First-principles data

With harmonic transition-state theory on r²SCAN+rVV10//rev-vdW-DF2, we obtain for *Mo(CO)6 → *Mo(CO)5 + *CO on Mo(110) (CO precoverage 9.1 nm⁻²) (simulation cell of 1.75 nm² in the surface plane) (remark: the same calculation in rev-vdW-DF2 missed its lab check on clean surfaces' barriers; may be too fast, as any rise to the separated fragments isn't counted) a log10 of the forward rate constant in s⁻¹ (200 °C) of 5.6, a log10 of the forward rate constant in s⁻¹ (300 °C) of 6.9, a log10 of the forward rate constant in s⁻¹ (400 °C) of 7.9 and a log10 of the reaction probability per collision from the gas (300 °C, if the layer doesn't block it) of 0.0.

Calculations on an O atom (bonded to 1 In, 1 Ga and 1 Zn; 3.16 Å from the defect) at interstitial H (charge -1; as H on metal; nearest metals Zn at 1.6 Å, Ga at 2.4 Å, Ga at 2.6 Å, Zn at 3.3 Å and Zn at 3.4 Å) in amorphous InGaZnO4 quenched at 270 K/ps with HSE06 on r²SCAN geometries (remark: such values missed their lab check; a learned potential made the glass; usually not the lowest form at this charge; includes a lasting rearrangement of the glass) yield a quadrupole coupling C_Q of ¹⁷O of 5.37 MHz.

Calculations on a H interstitial neighboring the Si vacancy in zinc blende Si0.5Ge0.5 (atomically ordered alloy, global-minimum geometry for each charge state q) with DFT-HSE06 (remark: a charge isn't stable at this strain; not checked against measurements) yield a transition level above the valence band top at +2% biaxial strain in the (001) plane in the most favourable orientation (+1/0) of -0.015 eV.

With RPBE//r²SCAN+rVV10, we obtain for the reaction Zr(OCH3)2* + 2 F* → Zr vacancy + ZrF2(OCH3)2(g) at a top Zr atom (originally bonded to already come out onto the surface, 6.4 Å from its site, and has 6 F) on surface-fluorinated monoclinic ZrO2(-111) (F coverage: 18.0 atoms/nm²) (rebuilt surface geometry, in-plane cell area 1.33 nm²) (remark: not checked against measurements; includes a rearrangement of the surface; the surface has many rebuilt forms, and lower ones may exist; the surface is metastable, as it has a lower form) a desorption energy of the etch product of -1.25 eV.

With DFT-r2SCAN, we obtain for Li migration by the vacancy mechanism in Ta2N [P-31m] (on Ta's site, paired with a vacancy of Ta) (remark: this method missed its lab check) an activation energy of diffusion at a fixed vacancy concentration of 3.38 eV.

Calculations on As on C's site in C [Fd-3m] (charge +1) with HSE06 (partly with r²SCAN force constants) + T-matrix (remark: not checked against measurements; from a small supercell, whose images affect the defect strongly) yield a resonant phonon-scattering frequency of 9.1 THz.

With PBEsol on HSE06 geometries, we obtain for Fe replacing Ti in anatase (TiO2) (charge -2, spin 2, about D2d symmetry, nucleus: Ti with 6 O at 1.87 to 2.02 Å, 3.02 Å from the atom with the most spin, mean of 4 alike) (remark: not checked against measurements) a quadrupole coupling eQVzz/h of ⁴⁷Ti of 2.55 MHz.

Calculations on a shorted capacitor of wurtzite Zn0.67Mg0.33O (0001) between Al(111) electrodes (8 cation planes thick, ordered alloy with zigzag chains of the rarer cation, fcc Al strained to fit the film, single domain) with LDA on r²SCAN+rVV10 geometries (remark: the same calculation in r2SCAN+rVV10 missed its lab check; an electrode reconstructed; an interface reacted; carriers spilled into the film in r2SCAN+rVV10, so barriers and fields reflect a pinned band edge, not the interface; includes any change in the interface's bonding) yield a change in the electron barrier on polarization switching (pointing away from the electrode minus toward it) of 0.03 eV.

With transition-state theory on optB88-vdW//r²SCAN+rVV10, we obtain for the reaction [C6H4N3]H* + HfCp(NMe2)3 → [C6H4N3]Hf(C5H5)(NMe2)2* + HNMe2 (HfCp(NMe2)3 = (cyclopentadienyl)tris(dimethylamido)hafnium) at a full inhibitor layer of benzotriazole (bound by benzotriazole → C6H5N3*; 2.0 per nm²) on clean tungsten (110) surface (cell footprint 1.48 nm², gas pressure set to 10 Pa) (remark: not checked against measurements; a spectator ligand has slipped on or left its metal; from a constrained structure, not a true saddle; with estimated vibrations) a Arrhenius activation energy of the reaction from the adsorbed state (250 °C) of 1.13 eV, a log10 of the rate constant of the reaction from the adsorbed state in s⁻¹ (250 °C) of -2.7 and a log10 of the reaction probability per collision (250 °C) of -10.0.

With r²SCAN+rVV10//rev-vdW-DF2, we obtain for AlHCl2 adsorbed on Al/Sc-terminated Al3Sc(111) (remark: the same calculation in rev-vdW-DF2 missed its lab check) an adsorption energy (negative if bound) of -1.79 eV and a formation energy (against Al(s), HCl(g) and H2(g)) of -3.46 eV.

Calculations on the reaction SiMe2Cl2 → SiC2H6* + Cl* + Cl* (in which further bonds part too; SiMe2Cl2 = dichlorodimethylsilane) on bare Ru(0001) (1.01 nm² cell) with RPBE//r²SCAN+rVV10 (remark: not checked against measurements; other bonds change too) yield a reaction energy (from the separated reactants to the adsorbed products, with the surface annealed) of -1.15 eV.

Calculations on C replacing N in sinoite (Si2N2O) (charge -1, atom: Si with 1 O at 1.65 Å, 1 C at 1.73 Å and 2 N at 1.75 to 1.76 Å, 1.7 Å from the defect) with HSE06 ΔSCF on r²SCAN geometries (remark: such values missed their lab check; the frozen core may make Si's shifts 10 to 20% too large) yield a core-level Si 2p binding-energy shift (relative to the perfect crystal) of -1.75 eV.

Calculations on the reaction HexSH → C6H13S* + H* (by S-H scission, opening one of the surface's Si-O bonds; HexSH = hexanethiol) on a-SiO2 (4.1 OH/nm²) (cell footprint 1.45 nm², gas pressure set to 10 Pa) with transition-state theory on rev-vdW-DF2//r²SCAN+rVV10 (remark: this method missed its lab check on sticking probabilities; a lower path may exist; one patch of a glass that a learned potential made; the saddle covers only part of the step; the slab has a lower form; with estimated vibrations) yield a log10 of the rate constant of the reaction from the adsorbed state in s⁻¹ (250 °C) of -3.1.

With optB88-vdW//r²SCAN+rVV10, we obtain for the reaction C5H13O2Si* → C3H7* + C2H6O2Si* at a full inhibitor layer of trimethoxy(propyl)silane (bound by Si(nPr)(OMe)3 → SiC5H13O2* + CH3O*; 1.7 per nm²) on bare TiN(100) (1.78 nm² cell) (remark: r2SCAN+rVV10 missed its lab check on layers' densities and losses; the products may lie far above their lowest places) a reaction energy (to the adsorbed products) of 1.50 eV.

With DFT-r2SCAN, we obtain for ThCr2Si2-type SrPd2Sb2 [I4/mmm] (r²SCAN geometry) a mean Fermi velocity of 8.36 ×10⁵ m/s.

Calculations on the magnesium–zinc neutral-atom pair in isolation (lowest electronic state identified) with scalar-relativistic r²SCAN yield a highest occupied orbital energy (1.1 Å apart) of -4.44 eV, a highest occupied orbital energy (1.2 Å apart) of -4.33 eV, a highest occupied orbital energy (1.3 Å apart) of -4.15 eV, a highest occupied orbital energy (1.4 Å apart) of -3.99 eV, a highest occupied orbital energy (1.5 Å apart) of -3.85 eV and a highest occupied orbital energy (1.6 Å apart) of -3.71 eV.

With DFT-PBEsol, we obtain for hexagonal Ba5Al5Sn [P-6m2] (r²SCAN geometry) a mean Fermi velocity of 4.49 ×10⁵ m/s.

Calculations on Hf-doped rutile TiO2 (1 Hf replacing Ti in 8 formula units) (epitaxial (001) film, -2% misfit strain, C2/m phase, ideal rutile frame with a ≤ b) with DFT (LDA) (remark: the same calculation in PBEsol on the r2SCAN+rVV10 structure missed its lab check) yield an optical permittivity along a of 7.15, an optical permittivity along b of 7.15 and an optical permittivity along c of 8.17.

With r²SCAN on r²SCAN+rVV10 geometries, we obtain for a surface Ti atom (bonded to 8 Si, and to N of the adsorbate; 0.1 Å below the adsorbate-free surface's top heavy atom) beside reacted NO (split into N (on Si and Ti) and O (on Si and Ti)) on bare C54-TiSi2(001) (coverage 0.64 per nm²) (remark: the thin slab distorts; the surface is metastable, as it has a lower form; other products may be lower) a Bader charge of Ti (ground state) of 1.25 e and a Bader charge of Ti (with the core hole, counting its charge) of 0.85 e.

Calculations on the gas-phase reaction Al(hfac)Cl2 → Al(CF3)Cl2 + CF3C(O)CHCO (hfac: hexafluoroacetylacetonate) with optB88-vdW//PBE0-D3(BJ) (remark: not checked against measurements) yield a reaction enthalpy at 298 K of 328.4 kJ/mol.

Calculations on a Zn atom (bonded to 4 O; 2.28 Å from the defect) at interstitial H (charge +1; as a hydroxyl; nearest metals Ga at 2.3 Å, Zn at 2.3 Å, Ga at 2.4 Å, Ga at 2.6 Å and Zn at 2.8 Å) in amorphous Ga-Zn-O with Ga:Zn = 1:1 with HSE06 on r²SCAN geometries (remark: such values missed their lab check; a learned potential made the glass; the sign means little, as η is near 1) yield a quadrupole coupling C_Q of ⁶⁷Zn of 16.1 MHz.

Calculations on a surface Co atom (bonded to 7 Si, and to B of the adsorbate; 0.5 Å below the adsorbate-free surface's top heavy atom) beside reacted BCl3 (split into BCl2 (on Co and Si) and Cl (on Co and Si)) on Si-terminated bare CoSi2(111) surface (outermost trilayer Si-Co-Si) (coverage 0.91 × 10¹⁴ cm⁻²) with RPBE ΔSCF on r²SCAN+rVV10 geometries (remark: its lab check passed, but had no case like this; other products may be lower) yield a core-level Co 2p3/2 binding-energy shift (relative to the substrate's own line) of 0.27 eV.

With DFT-r2SCAN, we obtain for V on Si's site at the Si core of the basal 90° Shockley partial in SiC [P63mc] (4H polytype, Burgers vector 1/3⟨1-100⟩, line along ⟨11-20⟩, glide plane (0001), core structure: glide set, with the double-period reconstruction, one defect per 12.3 Å of line) (remark: this method missed its lab check in Si) a binding energy to the dislocation (positive if they attract, Fermi level 0.48 eV above the valence band) of 0.55 eV and a binding energy to the dislocation (positive if they attract, Fermi level 2.4 eV above the valence band) of 1.07 eV.

With PBE0-D3(BJ)/SMD//B3LYP-D4, we obtain for the aqueous cleavage of the Zr-O bond of Zr(OH)3-OZr(OH)3 (a cluster model of ZrO2) by H2SO4 (3 further explicit waters, etchant at 1 mol/L, its parts already together, a path on which the metal first binds the new group) (remark: this method missed its lab check; the change with temperature is unreliable; the metal has fewer neighbors than in many solids, so may react far more easily than its film; the metal may hold too few waters; ωB97M-V's barriers on metals are below measured ones; forms with a further bridge, which can be much lower, were left out) a log10 of the Eyring rate per bond in s⁻¹ (80 °C, 1 mol/L of preassociated etchant) of 6.6 and a log10 of the Eyring rate per bond in s⁻¹ (160 °C, 1 mol/L of preassociated etchant) of 7.8.